Experiment gives NdVO3 (Pnma) a density of 6.868 g/cm³ (perovskite, from unit-cell volume). DFT (r2SCAN) predicts that NdVO₃ (neodymium vanadium oxide) (Pnma) has a crystal density of 6.84 g cm⁻³.

DFT (r2SCAN) gives YZrSiAsS₂ (P4/nmm) a crystal density of 5.10 g cm⁻³, a signed distance to the hull of all other phases (positive above) of 56 meV per atom, a cohesive energy of the solid of 5.41 eV/atom and a N(EF) of 0.12 per eV per atom.